DFT results

formula, symmetry, case, method, remark, result
PdSeS, No. 29, "(100)-oriented surface, 8.7 Å thick film", DFT (PBE), doubtful: it includes the strain energy of another functional's geometry, surface energy per unit area 0.48 J m-2
PdNiGeSi, No. 26, "(010)-oriented surface, 11.8 Å thick film", DFT (PBEsol), -, D(E) averaged from about 0.2 eV below to about 0.2 eV above EF 0.446 states/eV per atom
Mo3VS8, No. 187, "Br substituting for S (Br_{S}) (site 2 of 4), doped with 4.17% bromine", PBE+D3(BJ), -, total spin moment per cell 0.001 Bohr magnetons; highest spin magnetic moment among all atomic sites 0.000 Bohr magnetons
InGaO3, No. 155, -, DFT-LDA, -, ρ_calc 7.080 g/cc; mean nearest-neighbour (NN) spacing 2.012 angstrom; unit cell dimension a 5.239 angstrom; c-axis lattice parameter 13.77 angstrom; mean interatomic distance between gallium and its 6 nearest neighbouring atoms 2.008 angstrom